Calculated properties

We ran LDA on a (110) film of CoPtCuAl5 (about 8 Å thick) and found that its density of states within about 0.2 eV of the Fermi level is 0.451 states/eV per atom and its largest spin moment on one atom is 0.000 μB.
When Al2MgBa2As4 (C2/m, No. 12) is calculated with GGA-PBEsol, the lowest optical phonon at the zone centre (negative if imaginary) is 49.81 cm⁻¹.